{"compound": "CsKB2Br8", "space_group": "P-3", "method": "r²SCAN+rVV10", "energy above hull [meV/atom]": 9, "cohesive energy [eV/atom]": 3.26, "density [g/cm³]": 3.69}
{"compound": "orthorhombic ScTaPt2", "space_group": "Amm2, no. 38", "method": "DFT-r2SCAN", "absorption of a small sphere in water (400 to 700 nm) [μm²/μm³]": 14, "absorption of a small sphere in water (700 to 1350 nm) [μm²/μm³]": 4.2}